Simulation summary

r2SCAN+rVV10 run on α-cristobalite SiO2(101) with 4.9 single silanols per nm², band of the skeletal bend at Si bonded to three Cl and O (mixed with the antisymmetric Si-Cl stretch of Cl bonded to Si; bend of OH bonded to Hf; one mode per cell) at the reacting site after the step Hf-O-H* + SiCl4 → Hf-O-SiCl3* + HCl (earlier: HfCl4 binds at O-H and loses Cl as HCl, then H2O replaces the grafted group's Cl with OH, releasing HCl (three times)), 1.6 nm² cell (remark: the product may have lower forms) finished: relative contribution of the named vibration to the band = 31 %
DFT (PBEsol) run on orthorhombic Pca2₁ Hf0.5Zr0.5O2, Hf16Zr16O64 SQS (one configuration), (111) film, in-plane strain -3% biaxial, single domain, long axis labelled 1, polarization axis labelled 3 with its sense taken from the fluorite parent (remark: not checked against measurements) finished: C44 = 89 GPa, C55 = 100 GPa, C66 = 139 GPa
ωB97X-D3(BJ) run on gaseous TiH(NHMe)3⁻, doublet, anion of: hydridotris(methylamido)titanium finished: zero-point energy correction = 4.437 eV
DD-PBE0 on HSE06 geometries run on zinc-blende SiGe [F-43m], vacancy of Ge next to interstitial F, an ordered alloy, charge -2, spin 1/2, about Cs symmetry, nucleus: Si with 4 Ge at 2.41 to 2.45 Å, 2.45 Å from the atom with the most spin, mean of 2 alike (remark: the isotropic part lacks core polarization) finished: ²⁹Si a_iso = -36.9 MHz, ²⁹Si dipolar hyperfine coupling T (A∥ = a_iso + 2T) = -5.64 MHz
DFT (PBEsol) run on Ca3Zr2O7 in the Ruddlesden-Popper structure, (001) film at -2% biaxial strain, space group Cmc21, the ideal Ruddlesden-Popper cell's axes a ≤ b, single domain at 0 K and fixed strain (remark: not checked against measurements) finished: mean static relative permittivity = 28.3, out-of-plane static dielectric constant = 30.3, a-axis static dielectric constant = 27.2, static relative permittivity along the b axis = 27.2, static k value in the c direction = 30.3
ωB97M-V//r2SCAN+rVV10 run on H-covered Ge(110), reaction GeCl2(g) + H* → GeHCl2* (insertion in a surface bond) at a surface Ge atom, slab model with a 1.36 nm² lateral cell (remark: not checked against measurements) finished: precursor-state adsorption energy before reaction (negative = bound) = -0.48 eV, E_rxn (product vs. separated reactants) = -1.00 eV
PBEsol on HSE06 geometries run on bixbyite In2O3, defect pair of N on the O site and Si on the In site (N_O–Si_In), charge +3, spin 1/2, on the In site with 6 O at a mean 2.19 Å, about C1 symmetry, nucleus: Si with 4 O at 1.73 to 1.82 Å and 1 N at 1.79 Å, part of the defect, 1.79 Å from the atom with the most spin (remark: the isotropic part lacks core polarization) finished: ²⁹Si a_iso = 23.2 MHz, ²⁹Si dipolar hyperfine coupling T (A∥ = a_iso + 2T) = -0.22 MHz
RPBE run on Mg [Im-3m] (remark: not checked against measurements; the phonons aren't converged; the lattice has imaginary phonons at 295 K in one or more functionals) finished: ρ₀λ product (constant mean free path approximation) = 8.60 ×10⁻¹⁶ Ω m²
hybrid DFT (HSE06) run on wurtzite AlN [P63mc], interstitial P, with the pure elements as reservoirs (remark: a lower state may be missing; not checked against measurements) finished: E_form (EF at midgap) = 7.74 eV, equilibrium charge state for a mid-gap Fermi level = 0.00 e, defect formation energy at the valence band maximum (q = +3) = 1.05 eV, defect formation energy at the valence band maximum (q = +1) = 5.15 eV, defect formation energy at the valence band maximum (q = 0) = 7.74 eV, defect formation energy at the valence band maximum (q = -1) = 11.12 eV
HSE06 ΔSCF on r2SCAN+rVV10 geometries run on silicon (100) surface (2×1) whose dimers each carry one hydrogen atom and one OH group, with all the groups on the same side of the row, Cl atom (bonded to Zr; one of 4 alike) of intact adsorbed ZrCl4, θ = 0.85 nm⁻² (remark: not checked against measurements) finished: EB(Cl 2p3/2) − EB(Cl 2p3/2, Cl bonded to Zr in ZrCl4 gas) = -3.28 eV
r2SCAN ΔSCF on r2SCAN+rVV10 geometries run on InGaZnO4 (amorphous, 6.9 surface OH per nm²), Cl atom (bonded to Si; accepting an H bond from O; one of 3 alike) of intact adsorbed SiCl4, θ = 0.86 nm⁻² (remark: not checked against measurements; one small patch, and a learned potential made the glass; the surface is metastable, as it has a lower form; at best metastable, as a reacted form is lower) finished: EB(Cl 2p3/2) − EB(Cl 2p3/2, Cl bonded to Si in SiCl4 gas) = -3.00 eV, Cl 2p3/2 BE shift, initial-state part (reference: Cl bonded to Si in gas-phase SiCl4) = -1.76 eV, final-state relaxation contribution to the Cl 2p3/2 chemical shift from chlorine bonded to silicon in the free SiCl4 molecule = -1.24 eV
RPBE run on Ta(110) with 25% of its top-layer atoms replaced by Ti (remark: the added element's arrangement is assumed) finished: E_vac − EF = 4.5 eV
harmonic transition-state theory on rev-vdW-DF2 run on reaction AlH2(Cp)* → AlH2* + (Cp)* on Al-terminated Al3Ti(110) (remark: this method missed its lab check on barriers; the saddle is mainly another motion than the bond's breaking) finished: log10 of the forward rate constant in s⁻¹ at 200 °C = 5.0, log10 of the forward rate constant in s⁻¹ at 300 °C = 6.4, log10 of the forward rate constant in s⁻¹ at 400 °C = 7.5, log10 kb (s⁻¹ per site, unit coverages) at 300 °C = 9.7, log10 of the fraction of gas-phase collisions with the surface that lead to reaction at 300 °C = 0.0
LAK on r2SCAN geometries run on a-In–Ga–Zn–O with cation ratio In:Ga:Zn = 4:2:3, Zn atom (bonded to 5 O; 3.08 Å from the defect) at an O vacancy holding one H (charge +1; as H on metal; the missing O was bonded to 3 In and 1 Zn; nearest metals In at 2.1 Å, In at 2.3 Å, Zn at 2.4 Å, In at 2.7 Å and Zn at 3.1 Å) (remark: such values missed their lab check; a learned potential made the glass; the sign means little, as η is near 1) finished: ⁶⁷Zn quadrupole coupling C_Q (eQV_zz/h) = -12.3 MHz
optB88-vdW//rev-vdW-DF2 run on SiCl2F2* on Si-terminated IrSi(011) (setting with b < a < c) (remark: the same calculation in rev-vdW-DF2 missed its lab check) finished: adsorbate binding energy (negative = attractive) = -0.47 eV, E_form using HF, SiH4, HCl and H2 gases as references = -4.76 eV
HSE06 on r2SCAN geometries run on amorphous In-Ga-Zn oxide (In:Ga:Zn = 5:1:6), O atom (bonded to 2 In and 2 Zn; 2.95 Å from the defect) at an O vacancy (charge 0; the missing O was bonded to 2 In, 1 Ga and 1 Zn; nearest metals Ga at 1.6 Å, In at 1.8 Å, Zn at 2.3 Å, In at 2.7 Å and In at 3.5 Å) (remark: such values missed their lab check; a learned potential made the glass) finished: electric quadrupole coupling constant C_Q of the O-17 nucleus = 2.90 MHz
r2SCAN+rVV10 run on amorphous Al2O3 with 7.2 OH per nm², reaction O-H* + Mo(PhEt)2 → O-Mo(PhEt)(PhEt·H)* (Mo(PhEt)2 = bis(ethylbenzene)molybdenum) at a full inhibitor layer of ethanol (bound by EtOH + OH* → C2H5O* + H2O; 5.4 per nm²), less one molecule per cell,, 1.11 nm² cell (remark: a spectator ligand has slipped on or left its metal; an unconfirmed saddle; one patch of a glass that a learned potential made; the slab has a lower form) finished: Bader net atomic charge of the reacting O at the saddle point = -1.49 e, Bader net atomic charge of the reacting H at the saddle point = 0.13 e, Bader net atomic charge of the reacting Mo at the saddle point = 1.21 e, Bader net atomic charge of the reacting C at the saddle point = -0.11 e
transition-state theory on r2SCAN+rVV10 with PBEsol's prefactor run on a single Pd adatom on Pd(111) (remark: this method missed its lab check on barriers; the slab's magnetism may be an artefact) finished: single-path hopping rate in the most favorable direction at 25 °C = 1.4e+10 s⁻¹, single-path hopping rate in the most favorable direction at 100 °C = 3.9e+10 s⁻¹
HSE06-D3(BJ)//r2SCAN+rVV10 run on otherwise H-covered In0.25Ga0.75N(0001), reaction Mg(C5H5)2(g) + NH2* → NH(MgC5H5)* + C5H6(g) (exchange with a surface group; the two bonds swap partners) at a surface Ga atom, H on three top atoms in four, a neighbouring Ga bears H, 1.11 nm² cell (remark: not checked against measurements; one random arrangement of the alloy) finished: E_rxn (separated products vs. separated reactants) = -0.10 eV, ΔE_rxn from the separated reactants to the adsorbed products, prior to desorption = -1.14 eV, product desorption energy = 1.04 eV
DFT (r2SCAN) run on amorphous Ga-Zn-O with Ga:Zn = 5:1, Zn atom (bonded to 4 O; 3.56 Å from the defect) at an O vacancy holding two H (charge +2; as one H on metal and a hydroxyl; the missing O was bonded to 3 Ga; nearest metals Ga at 1.8 Å, Ga at 1.9 Å, Ga at 2.2 Å, Ga at 3.4 Å and Ga at 3.7 Å) (remark: not checked against measurements; a learned potential made the glass; without the cell's charged background, about 0.2 eV higher per unit of positive charge; with the core hole its sign may differ) finished: Zn 1s binding energy shift in the initial-state approximation, relative to the Zn mean in the pristine film = 0.23 eV, ΔEB(Zn 1s, initial state) with respect to the same site in the defect-free cell = 0.37 eV
PBE0-D3(BJ)//ωB97X-D3(BJ) run on gas-phase dissociative electron attachment e⁻ + HfCpMe3 → HfMe3 + Cp⁻ (remark: not checked against measurements) finished: Eth (thermochemical, 0 K) = 2.84 eV
DFT (r2SCAN) run on layered hexagonal (held flat) GaN with Y on 8.33% of the cation sites, clamped to the wurtzite phase's (0001) plane at +1% biaxial strain, one quasi-random Ga44Y4N48 cell (remark: not checked against measurements) finished: unit-cell edge length a = 3.271 Å, c-axis lattice parameter = 5.044 Å
PBE0-D3(BJ)//ωB97X-D3(BJ) run on the gas-phase dissociative electron attachment e⁻ + GaMeI → GaI + CH3⁻ (remark: not checked against measurements) finished: Eth (thermochemical, 0 K) = 1.06 eV
r2SCAN-D4//ωB97X-D3(BJ) run on the gas-phase dissociative electron attachment e⁻ + InH2I → InHI⁻ + H (remark: not checked against measurements) finished: Eth (thermochemical, 0 K) = 0.54 eV